Calculated properties

tungsten (Im-3m), in biaxial tension in (111), equal strains in the plane, free along its normal | DFT (r2SCAN) | separation r(W–W) of the neighboring atoms pulled apart most when biaxially strained by 10%: 2.973 Å